According to DFT-HSE06, ordered Ga0.125Al0.875P0.25As0.75 (#6) ((100) in-plane biaxial strain of +2%) has a theoretical minimum direct band gap of 1.921 eV, a total energy per atom referenced to zero strain of 7.543 meV/atom and an average of the two in-plane principal stresses (tension taken as positive) of 2.785 GPa.

At the DFT-HSE06 level, SrGaTaO5 (#15) (under uniaxial strain of +1.5% in the [010] direction, other dimensions fixed) shows a theoretical minimum direct band gap of 5.209 eV, a total energy per atom referenced to zero strain of 2.286 meV/atom and a uniaxial stress (tension positive) of 3.884 GPa.

According to HSE12s, TlSeS (P21/c) (at 1.5 GPa) has a theoretical minimum direct band gap of 1.533 eV.

At the optB88-vdW level, MgHg2Zn3Se6 (#25) (under 2 GPa) shows a theoretical minimum direct band gap of 0.409 eV.

At the HSE12 level, ordered Ga0.625Al0.375Se0.625S0.375 (#156) (under 4.5 GPa) shows a theoretical minimum direct band gap of 2.770 eV.

At the OFR2 level, TiPt2SSe5 (#8) shows a theoretical minimum direct band gap of 0.666 eV.

At the DFT (LDA) level, C2N2Se (#64) (under 6 GPa) shows a theoretical minimum direct band gap of 2.333 eV.

At the DFT-HSE06 level, Ga2AlAs2Sb (#156) shows a theoretical minimum direct band gap of 0.308 eV and a hole eff. mass (directional harmonic avg.) of 0.185 m_e.

According to DFT-PBEsol, Rb2CuRhF6 (#225) has a theoretical minimum direct band gap of 0.903 eV.

At the HSE06+D3(BJ) level, C8H8N2O2 (#15) shows a theoretical minimum direct band gap of 3.738 eV.

According to HSE06+D3(BJ), C5H5NSe3 (#2) has a theoretical minimum direct band gap of 1.793 eV.

According to MGGAC, HfS2Br2 (C2/m) (+3% biaxial strain in the (001) plane) has a theoretical minimum direct band gap of 2.130 eV.

At the DFT-HSE06 level, PbCdSnTe3 (#156) ((0001) in-plane biaxial strain of +3.6%) shows a theoretical minimum direct band gap of 0.871 eV.

According to PBE0, lutetium tantalate (#36) (uniaxial strain ε = +3% along [001]) has a theoretical minimum direct band gap of 6.054 eV.

At the B3LYP level, Pb2GeS4 (#11) shows a theoretical minimum direct band gap of 2.791 eV. Experiment gives Pb2GeS4 (α, monoclinic, P21/c) a band gap of 2.29 eV.

According to DFT-PBEsol, In5AlAs4Sb2 (#25) (lattice parameters set to In5AlP4Sb2 values) (remark: doubtful: the gap is so narrow that the bands may be crossed or inverted) has a theoretical minimum direct band gap of 0.028 eV.

According to r²SCAN+rVV10, SrPbZn2O2S2 (#156) (uniaxial strain ε = -2.4% along [11-20]) has a theoretical minimum direct band gap of 2.665 eV.

According to DD-PBE0, tin dioxide (#61) has a theoretical minimum direct band gap of 3.486 eV. When SnO2 (tetragonal, P42/mnm) is measured, the band gap is 3.6 eV.

According to HSE06+D3(BJ), PtS2Cl6 (#2) (under 1 GPa) has a theoretical minimum direct band gap of 3.093 eV.

At the HSE06+D3(BJ) level, C20H17ClN2O4 (#1) (under 1.5 GPa) shows a theoretical minimum direct band gap of 3.992 eV.

At the revTPSS level, AlBAs2 (#8) shows a theoretical minimum direct band gap of 0.595 eV.

According to GLLB-SC, CsAlS2 (#15) (uniaxial strain ε = -0.75% along [010]) has a theoretical minimum direct band gap of 6.569 eV.

According to DFT-HSE06, Sn2Ge5Se3Te4 (#8) ((100) in-plane biaxial strain of +2%) has a theoretical minimum direct band gap of 0.291 eV.

According to DSH, LaLiCdAs2 (#156) ((0001) in-plane biaxial strain of -0.75%) has a theoretical minimum direct band gap of 1.631 eV.